Relaxed structures from a DFT study of the aqueous equilibrium [Pd(C2HO4)(H2O)3]⁺ ⇌ [Pd(C2O4)(H2O)2] + H2O + H⁺; ligand, in any protonation state: oxalate

They can include metastable forms and fragments. Learned potentials proposed many of the starting structures.

A dissolved species (2 C, 7 H, 7 O and 1 Pd atoms, charge +1, singlet), relaxed in B3LYP-D4 in a continuum of water:
17
pbc="F F F"
Pd -0.652 -0.772 0.696
O -0.185 0.85 -0.381
C 0.878 1.015 -1.06
O 1.821 0.23 -1.216
C 0.965 2.395 -1.77
O 2.08 2.563 -2.46
O 0.101 3.237 -1.7
O -2.358 0.234 1.236
O 1.025 -1.81 0.19
O -1.249 -2.41 1.79
H 2.639 1.762 -2.382
H -2.442 0.346 2.202
H -2.382 1.135 0.862
H 0.807 -2.604 -0.331
H 1.529 -1.192 -0.419
H -2.027 -2.245 2.353
H -0.55 -2.734 2.389

A dissolved species (2 C, 5 H, 6 O and 1 Pd atoms, charge +1, singlet), relaxed in B3LYP-D4 in a continuum of water:
14
pbc="F F F"
Pd 0.312 0.627 -0.164
O -0.397 -0.39 1.458
C -0.985 -1.427 1.112
O -1.508 -2.219 1.981
C -1.088 -1.776 -0.39
O -0.519 -0.903 -1.151
O -1.665 -2.791 -0.736
O 1.115 2.141 0.98
O 0.912 1.566 -1.881
H 1.052 0.945 -2.62
H 2.09 2.13 0.981
H 0.863 3.03 0.669
H 1.748 2.057 -1.778
H -1.93 -2.989 1.539

A dissolved species (2 C, 7 H, 7 O and 1 Pd atoms, charge +1, singlet), relaxed in B3LYP-D4 in a continuum of water:
17
pbc="F F F"
Pd -0.137 1.212 -0.007
O -0.004 -0.669 0.666
C 0.281 -1.695 -0.029
O 0.529 -1.76 -1.24
C 0.311 -3.022 0.782
O 0.603 -4.081 0.048
O 0.09 -3.082 1.969
O -0.242 3.184 -0.591
O -0.594 1.736 1.924
O 0.293 0.738 -1.939
H 1.112 1.172 -2.241
H -0.999 3.361 -1.18
H -0.669 0.956 2.505
H -1.449 2.2 1.991
H 0.743 -3.807 -0.883
H -0.335 3.806 0.154
H 0.469 -0.248 -1.928

A dissolved species (2 C, 7 H, 7 O and 1 Pd atoms, charge +1, singlet), relaxed in B3LYP-D4 in a continuum of water:
17
pbc="F F F"
Pd -0.097 1.088 -0.244
O 0.019 -0.784 0.453
C 0.445 -1.81 -0.186
O 0.867 -1.868 -1.34
C 0.392 -3.111 0.667
O -0.075 -2.964 1.894
O 0.756 -4.175 0.226
O -0.203 3.047 -0.87
O -0.836 1.622 1.595
O 0.613 0.616 -2.091
H 1.447 1.083 -2.283
H -0.946 3.2 -1.483
H -0.789 0.89 2.238
H -1.777 1.877 1.556
H -0.314 -2.026 2.048
H -0.332 3.678 -0.137
H 0.83 -0.363 -2.042

A dissolved species with 12 outer waters (2 C, 31 H, 19 O and 1 Pd atoms, charge +1, singlet), relaxed in B3LYP-D4 in a continuum of water:
53
pbc="F F F"
Pd 1.052 -0.875 -0.095
O 0.051 -2.48 0.537
C -0.17 -3.572 -0.08
O 0.186 -3.896 -1.216
C -0.998 -4.579 0.774
O -1.407 -4.168 1.953
O -1.238 -5.693 0.354
O 2.076 0.805 -0.662
O 0.839 -0.15 1.813
O 1.169 -1.541 -2.02
H 2.103 -1.364 -2.384
H 1.383 1.465 -0.981
H 0.254 -0.767 2.33
H 0.295 0.691 1.709
H -1.175 -3.218 2.199
H 2.526 1.203 0.139
H 0.969 -2.512 -1.991
O -0.682 1.887 1.193
H -1.21 2.597 1.635
H -0.501 2.159 0.264
O 5.473 -2.304 -1.687
H 5.281 -2.56 -0.77
H 6.346 -1.881 -1.642
O -2.592 -0.117 1.366
H -2.699 -0.562 0.487
H -1.904 0.576 1.218
O 3.5 -0.705 -2.727
H 4.229 -1.249 -2.337
H 3.371 0.036 -2.105
O 3.2 1.575 1.614
H 2.576 1.061 2.157
H 3.067 2.497 1.884
O -2.396 3.63 2.392
H -2.209 3.831 3.322
H -3.169 3.013 2.41
O 0.213 4.515 -2.955
H -0.102 5.306 -2.488
H 1.125 4.731 -3.208
O -1.105 -1.705 2.939
H -1.757 -1.148 2.427
H -1.376 -1.658 3.868
O -4.415 1.764 2.195
H -3.855 1.002 1.905
H -4.824 1.478 3.026
O -1.038 0.04 -2.743
H -0.249 -0.544 -2.711
H -1.289 0.094 -3.678
O -2.764 -1.354 -1.064
H -2.203 -0.855 -1.703
H -3.652 -1.35 -1.451
O 0.026 2.238 -1.437
H 0.099 3.058 -1.982
H -0.427 1.558 -1.99
